According to r2SCAN, Mg3Fe2Ga (space group Fd-3m, #227) has an average partial charge on magnesium by Bader partitioning of 1.33 e, an average partial charge on iron by Bader partitioning of -1.53 e and an average partial charge on gallium by Bader partitioning of -0.93 e.
According to r2SCAN, SrNi5Sb2 (space group Immm, #71) has an average partial charge on strontium by Bader partitioning of 1.34 e, an average partial charge on nickel by Bader partitioning of -0.22 e and an average partial charge on antimony by Bader partitioning of -0.13 e.